Simulation summary

rhombohedral AlBiF₆ [R3̄] / r²SCAN shifted to the HSE06 gap+SOC / refractive index at long wavelengths: 1.59 / electronic permittivity: 2.54 / refractive index at 589 nm: 1.61 / birefringence at long wavelengths: 0.000 / birefringence at 589 nm: 0.000 / Abbe number: 40
tetragonal Cd₂F₈Zr [I4̄2m] / r²SCAN shifted to the HSE06 gap / refractive index at long wavelengths: 1.56 / electronic permittivity: 2.44 / refractive index at 589 nm: 1.57 / birefringence at long wavelengths: 0.001 / birefringence at 589 nm: 0.001 / Abbe number: 74